PBEsol gives cobalt metal (Co) (No. 194) (under (11-20)[0001] shear, all other stress components relaxed) (remark: not checked against measurements; approximate; only a few wavevectors were tested) a Cauchy stress at the first lattice instability (elastic type) of 10.2 GPa and an engineering shear strain at the onset of instability of 10.9 %.
optB88-vdW//rev-vdW-DF2 gives the reaction CH3CH(CH3)OH* → CH3CH(CH3)O* + H* on Ru(0001) precovered with 1.9 (Cp) per nm² (1.59 nm² cell) (remark: the same calculation in rev-vdW-DF2 missed its lab check on clean surfaces' barriers; any barrier to entering the layer is left out) an ETS relative to the gas-phase reactant of -0.21 eV.
HSE06-D3(BJ)//r²SCAN+rVV10 gives the reaction O-H* + Ta(NtBu)(NEt2)3 → O-Ta(NtBu)(NEt2)2* + HNEt2 (first ligand exchange) on hydroxylated α-Al2O3(0001), with 15.3 bridging OH per nm² (1.37 nm² cell) (remark: r2SCAN+rVV10 missed its lab check on barriers; includes a rearrangement after desorption) an overall activation energy, largest rise from any state to a later one, with desorption included of 1.08 eV.
HSE06 ΔSCF on r²SCAN+rVV10 geometries predicts that an F atom (bonded to Si; F-Si 1.58 Å) of intact adsorbed SiF4 on bare monoclinic HfO2(-111) (coverage 0.76 per nm²) (remark: not checked against measurements; at best metastable, as a reacted form is lower) has an EB(F 1s) − EB(F 1s, F bonded to Si in SiF₄ gas) of -3.00 eV.
binary-encounter-Bethe (BEB) theory on G0W0 levels//ωB97X-D3(BJ) predicts that gaseous InMe2(dmae) (name: (2-dimethylaminoethoxo)dimethylindium) (remark: not checked against measurements) has a Maxwellian electron-impact ionization rate coefficient at Te = 2 eV of 7.7e-16 m³/s, a Maxwellian electron-impact ionization rate coefficient at Te = 3 eV of 5.7e-15 m³/s, a Maxwellian electron-impact ionization rate coefficient at Te = 5 eV of 3.5e-14 m³/s and a Maxwellian electron-impact ionization rate coefficient at Te = 10 eV of 1.8e-13 m³/s.
LAK on r²SCAN geometries gives an In atom (bonded to 6 O; 2.55 Å from the defect) at interstitial H (charge +1; as a hydroxyl; nearest metals Zn at 2.4 Å, In at 2.5 Å, In at 2.6 Å, In at 2.7 Å and In at 3.0 Å) in amorphous In-Ga-Zn oxide (In:Ga:Zn = 5:1:6) (remark: such values missed their lab check, which had only other elements; a learned potential made the glass; the structure isn't a minimum in HSE06; the sign means little, as η is near 1) a ¹¹⁵In NQCC (C_Q) of -114 MHz.
PBEsol on rescaled r²SCAN geometries predicts that F bound to the Si vacancy in nickel disilicide (NiSi₂) (No. 225) (1 Si and 1 Ni around the F atom, energy to form the vacancy counted, F₂ gas as the F source, removed Si placed in a pure Si reservoir) (remark: not checked against measurements) has a heat of solution without zero-point correction of -0.65 eV and a solution energy including r2SCAN zero-point energy of -0.62 eV.
rev-vdW-DF2 gives F elimination from adsorbed SiF₃CH₃ to adsorbed SiF₂CH₃ on Si-terminated ZrSi₂(021) (lattice axes c < a < b) (remark: this method missed its lab check; DFT didn't follow the whole path) an energy barrier for the surface reaction from the adsorbed initial state of 0.44 eV and an ETS relative to the gas-phase reactant of 0.16 eV.
r²SCAN+rVV10//rev-vdW-DF2 predicts that Si₂H₆(a) → SiH₃SiH₂(a) + H(a) on Si-terminated t-MoSi₂(112) predosed to a coverage of 7.3 O atoms/nm² (A = 1.24 nm²) (remark: the same calculation in rev-vdW-DF2 missed its lab check on clean surfaces' barriers; the surface itself rearranges; the layer rearranges into a lower form than its reference; counts from the reactant's rearranged layer; may include a further rebuilding of the surface; a lower path may have been missed) has an activation energy of the reverse reaction from the separately adsorbed products of 0.87 eV.
RPBE on rescaled r²SCAN geometries gives an isolated [110] nanowire with a diameter of 0.58 nm, made of triniobium aluminide (Nb₃Al) (No. 223) (modeled as a periodic Al₃Nb₈ cell of 11 atoms) (remark: partly reconstructed from the ideal cut; functionals differ widely on its moments) a Fermi-level DOS per atom of 0.733 states/(eV atom).
r²SCAN+rVV10//rev-vdW-DF2 predicts that the cleavage of adsorbed HCHO to adsorbed HCO plus adsorbed H on Mo(110) precovered to 1.1 PhMe per nm² (A = 1.75 nm²) (remark: the same calculation in rev-vdW-DF2 missed its lab check on clean surfaces' barriers) has an energy barrier for the surface reaction from the adsorbed initial state of 0.42 eV and an activation energy of the reverse reaction from the separately adsorbed products of 0.94 eV.
r2SCAN gives Be on Ga's site next to F on N's site in wurtzite GaN (P63mc) (charge -1, C1 but nearly Cs symmetry, atom: the defect's Be, with 1 F and 3 N as neighbours) a highest local vibrational mode (LVM) frequency with only this atom allowed to move of 623 cm⁻¹, a ν̃_E (intermediate-stiffness axis, all other atoms fixed) of 607 cm⁻¹ and a single-atom vibrational frequency in the softest direction with all other atoms frozen of 536 cm⁻¹.
HSE06 ΔSCF on r²SCAN geometries predicts that B on Mg's site next to Sc on Mg's site in MgO (Fm-3m) (charge +2, atom: B with 3 O at 1.40 to 1.41 Å and 3 Mg at 2.43 to 2.44 Å, part of the defect) (remark: such values missed their lab check, which had only other elements) has a B 1s core-level binding energy shift relative to substitutional B on the Mg site in charge state +1 of 0.25 eV.
HSE06 on r²SCAN geometries predicts that Hf_i at the core of the undissociated 60° dislocation in elemental silicon (Si) (No. 227) (Burgers vector 1/2⟨110⟩, line along ⟨110⟩, glide plane (111), core structure: glide set, with a 5/7 ring and its core atoms paired along the line, one defect per 15.4 Å of line) (remark: the same calculation in r2SCAN missed its lab check) has a segregation energy to the dislocation for charge state +1, sign chosen so that positive means attraction of 1.38 eV and a segregation energy to the dislocation for charge state 0, sign chosen so that positive means attraction of 1.73 eV.
r²SCAN+rVV10 gives polar orthorhombic (Pca21) Hf0.75Zr0.25O2 with Sc on 6.25% of the cation sites and compensating vacancies on 1.56% of the O sites (stress-free, one quasi-random Hf23Zr7Sc2O63 cell) an average bond distance of Sc to its bonded neighbors of 2.136 Å.
transition-state theory on RPBE with PBEsol's prefactor predicts that a lone Mg adatom at a square-microfaceted A step on Rh(111) (remark: the same calculation in r2SCAN+rVV10 missed its lab check on barriers) has a hopping rate per path along the step edge, at its foot, at 25 °C of 5.4e+07 s⁻¹, a hopping rate per path along the step edge, at its foot, at 100 °C of 5.3e+08 s⁻¹, a hopping rate per path along the step edge, at its foot, at 250 °C of 7.2e+09 s⁻¹ and a hopping rate per path along the step edge, at its foot, at 400 °C of 3e+10 s⁻¹.
HSE06 (relaxed in HSE06) predicts that H_i defect in amorphous In-Sn-Zn oxide, cation ratio In:Sn:Zn = 3:1:2 (remark: a learned potential made the glass; not checked against measurements; only 6 of 18 sites gave a value; in r2SCAN it would probably ionise first at some sites; a larger cell would probably lower r2SCAN's barrier at most sites) has a SD over sites of the lowest one-hop barrier from H on a metal to a hydroxyl, charge state -1 of 0.32 eV.
DD-PBE0 on HSE06 geometries gives Ni replacing Sn in rutile tin(IV) oxide (charge -1, spin 3/2, about D2h symmetry, nucleus: O with 1 Ni at 2.03 Å and 2 Sn at 2.03 to 2.04 Å, 2.03 Å from the atom with the most spin, mean of 4 alike) (remark: the ground state is unsure) an isotropic hyperfine interaction with the oxygen-17 nucleus of -20.4 MHz, an A_dip(¹⁷O) (A∥ = A_iso + 2A_dip) of -5.76 MHz, an oxygen-17 quadrupole coupling constant (QCC) of 6.57 MHz and an atomic spin population (Voronoi partitioning) of 0.114 electrons.
rev-vdW-DF2 predicts that solid Lu(C12H22NO2)3 (C12H22NO2 has SMILES CCC(C=C([O-])C(C)(C)C)=NCCOC) (molecular crystal, space group P21/c, 4 formula units per primitive cell, hypothetical packing copied from the Er analogue) (remark: this method missed its lab check on differences between like compounds; this functional's sublimation energies depend on the pseudopotentials) has a ΔE_sub (static, no vibrations) of 191.1 kJ/mol, a ΔH_sub(298 K) estimated as ΔE_static − 2RT of 186.1 kJ/mol, an E(unrelaxed isolated molecule) − E(crystal per molecule) of 205.1 kJ/mol and a conformational energy change from the in-crystal to the relaxed gas-phase geometry of -14.0 kJ/mol.
HSE06 gives Cr on Ge's site in rutile GeO2 (P42/mnm) (in its lowest form at each charge) (remark: the supercell may bias an open shell's anisotropy; not checked against measurements) a strain derivative of the formation energy in charge state 0 under tensile biaxial strain in the (001) plane of 19 meV/% and a formation energy change per unit tensile strain under [100] uniaxial stress, defect charge 0 of 5 meV/%.
LDA on r²SCAN+rVV10 geometries predicts that a free-standing (101) film of 6 cation layers cut from tetragonal (P42/nmc) ZrO2 (indexed on a 3.6 × 3.6 × 5.2 Å cell, with 2 H2O taken up on each face, doped with 2 La for Zr and 1 O vacancy per 45 Å² cell, dopants in the outermost cation layer) (remark: not checked against measurements; includes a lasting rearrangement of the host; sensitive to the arrangement of H) has a change in E_vac(dopant side) − E_vac(far side) due to doping of -0.55 eV.
LDA gives Hf₀.₅Zr₀.₅O₂:(Al,Ta) in the polar Pca2₁ phase, on 6.25% and 6.25% of cation sites respectively ((001) film with εxx = εyy = -2% in the film plane, one Hf₁₄Zr₁₄Al₂Ta₂O₆₄ SQS supercell, homogeneous reversal, former spacer layers carrying the polarization afterwards and former polar layers acting as spacers) (remark: not checked against measurements) an energy barrier for polarization reversal of 60.5 meV per formula unit, a reaction energy of polarization switching, E_final − E_initial, without dopant rearrangement of 9.0 meV per formula unit and a Ps along c (ΔP/2) of 59.0 μC/cm2.
r²SCAN+rVV10 predicts that the reaction Ti(NMe2)4 → Ti(NMe2)3* + NMe2* (dissociative adsorption) on bare Ir(111) (1.02 nm² cell) has a zero-point correction to E_ads before reaction of 0.03 eV and a ΔZPE of reaction (separated reactants → product) of -0.01 eV.
r2SCAN predicts that the recoil ejection of MoF from the surface of monolayer MoS₂ containing F_S substitutional defects at 2.9 nm⁻² (whole-group outward normal kick of MoF (shared ligands counted), surface bonds 5 Mo-S + 1 F-Mo, Mo depth 1.53 Å below the highest atom, 1.40 nm² cell at 0 K) has a mean Mo-S bond length between it and the substrate before the kick of 2.41 Å, an initial length of the F–Mo bond to the surface of 2.08 Å, a Mo–F distance inside the group before the recoil kick of 2.17 Å, an initial net Bader charge of the group of 0.53 e, a QTAIM charge of the kicked Mo atom prior to the kick of 1.19 e and an avg. Bader charge (bonded Mo neighbors, pre-kick) of 1.33 e.
r²SCAN+rVV10 gives the etch step (*O)3Si(CH3) + HCl(g) → (*O)3SiCl + CH4(g) (HCl replacing CH3) on OH-terminated SiO₂(101) (α-cristobalite, single silanols, 4.9 OH nm⁻²) (in-plane cell area of 1.63 nm²) (remark: not checked against measurements) an E_ads = E(surface + reactant) − E(surface) − E(reactant) of -0.48 eV.
DD-PBE0 on HSE06 geometries gives a defect pair of Al replacing Si and N replacing O in hafnon (hafnium(IV) silicate) (charge +3, spin 1/2, about C1 symmetry, nucleus: Si with 4 O at 1.62 to 1.64 Å, 3.02 Å from the atom with the most spin) (remark: the isotropic part lacks core polarization) a ²⁹Si Fermi contact term of 0.00 MHz and an anisotropic HF interaction constant b for ²⁹Si (defined by A∥ = a + 2b) of -0.48 MHz.
r²SCAN ΔSCF predicts that an O atom (neighbours Zn at 1.94 Å (which has 4 O), Ga at 1.98 Å (6 O), Zn at 2.07 Å (5 O), Ga at 2.11 Å (5 O); 2.52 Å from the defect) at interstitial H (charge -1; as H on metal; nearest metals Ga at 1.6 Å, Zn at 2.1 Å, Ga at 2.9 Å, Zn at 3.0 Å and Zn at 3.3 Å) in amorphous gallium zinc oxide with an atomic Ga:Zn ratio of 1:1 (remark: not checked against measurements; a learned potential made the glass; usually not the lowest form at this charge; without the cell's charged background, about 0.2 eV higher per unit of positive charge) has a core-electron binding energy shift ΔCEBE of O 1s from the O mean in the defect-free film of -0.82 eV.
ωB97X-D3(BJ) predicts that the gas-phase ligand exchange VOCl3 + Al(N(CH3)2)3 → VO(N(CH3)2)Cl2 + Al(N(CH3)2)2Cl has a S(TS) − ΣS(isolated starting reactants) at 298 K and 1 bar for step 1 of 2 on the singlet path of -210.0 J/(mol K) and a ZPE correction to the TS enthalpy relative to the isolated reactants (singlet surface, step 1 of 2) of 9.9 kJ/mol.
LAK on r²SCAN geometries predicts that an O atom (bonded to 1 In and 2 Ga; 3.22 Å from the defect) at interstitial H (charge -1; as a hydroxyl; nearest metals Ga at 2.4 Å, Ga at 2.6 Å, Ga at 2.6 Å, Zn at 2.7 Å and Zn at 2.8 Å) in amorphous phase of In-Ga-Zn-O with 1:1:4 cation stoichiometry (remark: such values missed their lab check; a learned potential made the glass; it may ionize in a larger cell; metals trap two of the electrons, and in HSE06 such forms are almost never as stable as charge +1; includes a lasting rearrangement of the glass) has a ¹⁷O quadrupolar coupling constant C_Q of 4.36 MHz.
ωB97M-V/C-PCM//B3LYP-D4 predicts that aqueous Si-O scission with HF as the etching species (SiF₃-OSi(OH)₃ cluster for SiO₂) (with 6 extra explicit water molecules and 1 M etchant, via an associative route) (remark: this method missed its lab check) has an activation free energy at 25 °C (largest rise from the reactants or any earlier minimum) of 36.4 kJ/mol and a log10 of the pseudo-first-order Eyring rate constant per bond in s⁻¹ at 25 °C and 1 mol/L etchant of 6.4.
HISS + one-dimensional multiphonon theory with HSE06 coupling predicts that O on C's site next to interstitial H in 4H-SiC (P63mc) (on the quasi-cubic site of C, net spin 0 μB at charge +1 and 1 μB at charge 0, in a metastable form at charge +1) (remark: the carrier changes its orbital on the way; from an extrapolated curve; near or past the s-wave limit, so it only shows fast capture; such values missed their lab check badly, and real capture can be far faster) has a direct multiphonon electron capture cross-section at 300 K, charge state +1 of 2.1e-13 cm².
transition-state theory on PBEsol with r²SCAN+rVV10's prefactor predicts that a lone Au adatom at a square-microfaceted A step on Os(0001) (remark: the same calculation in r2SCAN+rVV10 missed its lab check on barriers; only a scale, as the barrier is under 3 kT) has a hopping rate per path for step descent at 400 °C of 9.9e+10 s⁻¹.